Computed values

Calculations on intermetallic Cs$_4$AgAuBi$_2$ (space group C2/m) with PBE0 (remark: doubtful: it includes the strain energy of another functional's geometry) yield an energy of mixing from Cs2AuBi and Cs2AgBi in the Cmcm structure of 1.779 meV/atom. With HSE06, we obtain for Cs8AgAu3Bi4 (space group C2/m) (remark: doubtful: it includes the strain energy of another functional's geometry) an energy of mixing from Cs2AuBi and Cs2AgBi in the Cmcm structure of 0.944 meV/atom. With r2SCAN, we obtain for Cs8Ag3AuBi4 (space group C2/m) an energy of mixing from Cs2AuBi and Cs2AgBi in the Cmcm structure of 0.853 meV/atom.